{"formula": "clean Pd(111)", "case": "recoil ejection of Pd from the surface, one recoil event of 5.729 eV, momentum normal to the surface and toward the vacuum, outermost Pd held to the surface by 9 Pd–Pd bonds, 0.79 nm² cell at 0 K", "xc": "r2SCAN molecular dynamics", "force pulling the Pd back (at 16.53 fs) [eV/Å]": 1.14, "force pulling the Pd back (at 34.39 fs) [eV/Å]": 1.48, "force pulling the Pd back (at 50.47 fs) [eV/Å]": 1.84, "force pulling the Pd back (at 72.13 fs) [eV/Å]": 1.93, "force pulling the Pd back (at 97.93 fs) [eV/Å]": 1.59, "force pulling the Pd back (at 124.03 fs) [eV/Å]": 1.14}
{"formula": "orthorhombic nickel monosilicide", "sg": "Pnma", "case": "self-supporting film (orientation (001), thickness 1.11 nm), 16-atomic-layer slab, Si-terminated on both sides, unrelaxed spacing of 0.59 Å to the subsurface Ni layer, ordered O adlayer of 5.9 atoms/nm² on the top surface", "xc": "r²SCAN", "remark": "this method missed its lab check on elements' work functions", "work function (mean of the top and bottom faces) [eV]": 4.98}
{"formula": "one Ti atom on a suspended 1H-MoS2 monolayer having a single upper-face S vacancy, with 4% biaxial tensile strain", "xc": "rev-vdW-DF2 on r2SCAN+rVV10 geometries", "remark": "the same calculation in r2SCAN+rVV10 missed its lab check", "binding energy (at its deepest site, against the free atom, positive if bound) [eV]": 5.78, "energy relative to the free atom (at the transition state for passing through) [eV]": -2.95, "energy relative to an adatom on the pristine sheet (at its deepest site) [eV]": -2.87, "energy relative to an adatom on the pristine sheet (at the transition state for passing through) [eV]": -0.04}
{"formula": "α-quartz SiO2(10-10) with a vicinal silanol density of 7.6 nm⁻²", "case": "etch step (*O)3Si(OH) + HF(g) → (*O)2SiF(OH) + *OH (HF breaking the Si-O back bond), supercell cross-section 1.31 nm²", "xc": "HSE06-D3(BJ)//r2SCAN+rVV10", "theoretical gap of the thin slab with its surface states (before the step) [eV]": 7.54, "highest occupied level of the slab (before the step, relative to vacuum) [eV]": -9.41, "lowest unoccupied level of the slab (before the step, relative to vacuum) [eV]": -1.87, "theoretical gap of the thin slab with its surface states (at the transition state) [eV]": 7.29, "theoretical gap of the thin slab with its surface states (with the products adsorbed) [eV]": 7.40}
{"formula": "second transition state (TS2) in the mechanism by which H3PO4 cleaves the Si–O bond of Si(OH)3-OSiH3 (a cluster representing SiO2) in water", "case": "2 further explicit waters, etchant at 1 mol/L, associative path; at this point: H transfer", "xc": "B3LYP-D4/C-PCM", "Si-O distance (bond to the leaving group) [Å]": 1.842, "magnitude of the imaginary frequency [cm-1]": 570}
{"formula": "reaction Al(dmap)Cl* → Al(dmap)* + Cl* on Al-terminated Ni2Al3(10-11)", "case": "dmap: 1-dimethylamino-2-propoxide", "xc": "RPBE//rev-vdW-DF2", "remark": "this method puts whole depositions too far uphill", "reaction energy (each species adsorbed separately) [eV]": -0.07}
{"formula": "nitrided SiO2 on the polar faces of 4H-SiC", "case": "C atom (bonded to 4 Si at 1.79 to 1.86 Å; 2.7 Å from the defect's centre; 1.6 Å into the 4H-SiC from the interface at the Si face (0001) of 4H-SiC) at interstitial H (charge 0; spin moment 1 μB; 1.1 Å into the amorphous SiO2 from the interface at the Si face (0001) of 4H-SiC) in a stack", "xc": "r2SCAN ΔSCF on HSE06 geometries", "remark": "atoms' shifts narrowly missed their lab check; one small model of the interface; the mean of any spin-split line", "core-level C 1s binding-energy shift (relative to the same atom without the defect) [eV]": 0.58}
{"formula": "monoclinic gallium sesquioxide", "case": "C-on-O substitution neighboring a Si-on-Ga substitution, charge 0, at a 3-fold site of O and a 4-fold site of Ga, C1 symmetry, local vibrational mode: the highest of 4, shared by the defect's C and Si", "xc": "r²SCAN", "remark": "its lab check passed, but had no case like this", "harmonic wavenumber [cm-1]": 991, "harmonic wavenumber (³⁰Si in place of ²⁸Si at the defect's Si) [cm-1]": 984, "harmonic wavenumber (¹³C in place of ¹²C at the defect's C) [cm-1]": 962}